Simulation summary

1. zinc-blende SiGe (F-43m), C at an interstitial site, an ordered alloy, charge -1, spin 1/2, about Cs symmetry, nucleus: Si with 1 C at 1.78 Å and 3 Ge at 2.37 to 2.49 Å, 3.07 Å from the atom with the most spin: HSE06 hybrid DFT local spin population from Voronoi analysis 0.016 electrons, PAW-sphere s spin population of the atom 0.008 electrons, PAW-sphere p spin population of the atom 0.003 electrons, N_d↑ − N_d↓ in the atom's PAW sphere 0.002 electrons
2. a-InGaZnO (In:Ga:Zn = 1:3:6), O atom (bonded to 1 In, 1 Ga and 2 Zn; 2.39 Å from the defect) at an O vacancy holding one H (charge +1; as H on metal; the missing O was bonded to 2 In, 1 Ga and 1 Zn; nearest metals In at 1.8 Å, Zn at 2.2 Å, Ga at 2.2 Å, In at 2.5 Å and Zn at 3.4 Å): HSE06 on r2SCAN geometries (remark: such values missed their lab check; a learned potential made the glass; includes a lasting rearrangement of the glass) ¹⁷O quadrupole coupling C_Q (eQV_zz/h) -1.81 MHz
3. WSi₂ (tungsten disilicide) (I4/mmm), isolated 0.68 nm thick (110) slab, 3 atomic layers, with 5.6 N atoms/nm² adsorbed in an ordered layer on the top face, 300 K, current along [1-10]: PBEsol + non-self-consistent spin-orbit coupling on rescaled r2SCAN geometries (remark: not checked against measurements) ballistic electrical conductance per unit width with a rigid -0.2 eV shift of the Fermi level 4.75 G₀/nm, ballistic electrical conductance per unit width with a rigid -0.1 eV shift of the Fermi level 4.80 G₀/nm, ballistic electrical conductance per unit width with a rigid +0.1 eV shift of the Fermi level 5.35 G₀/nm, ballistic electrical conductance per unit width with a rigid +0.2 eV shift of the Fermi level 4.71 G₀/nm
4. gas-phase DI channel e⁻ + AlFCl → 2e⁻ + AlCl⁺ + F: B2GP-PLYP-D3(BJ)//ωB97X-D3(BJ) (remark: not checked against measurements) reaction threshold energy from thermochemistry at 0 K 13.77 eV